First-principles data

crystal, space group, system, theory, remark, ¹⁷O principal hyperfine coupling constant (smallest in magnitude) [MHz], ¹⁷O principal hyperfine coupling constant (middle by magnitude) [MHz], oxygen-17 hyperfine interaction tensor eigenvalue farthest from zero [MHz], A_iso^core(¹⁷O) [MHz]
ordered Hf0.5Zr0.5O2, Pc, "Ti dopant on a Hf site, polar orthorhombic phase, Hf and Zr in alternate (001) planes, charge +2, spin 1, about C1 symmetry, nucleus: O with 1 Ti at 1.90 Å, 1 Zr at 2.25 Å and 1 Hf at 2.53 Å, 2.75 Å from the atom with the most spin", HSE, "a lower, rearranged state exists", 11.8, 12.6, -100, 33.2